Calculated properties

Task: estimate the r2SCAN+rVV10 result for the reaction Si-O + H2S → Si-SH + H-O of one molecule with one Si-O bond in amorphous Si-O-C network in which 9% of the atoms are C and none are H (model stoichiometry Si42C10O64) (attack on Si bonded to 3 O and 1 C, cleaving one typical 1.66 Å bond to O that bridges 2 Si at 129°) (remark: the glass is a bond-switching model).
Answer: calculated gap of the cell at Γ (before the molecule comes) 5.45 eV, calculated gap of the cell at Γ (with the molecule beside it, before it reacts) 4.33 eV and calculated gap of the cell at Γ (in the product) 5.35 eV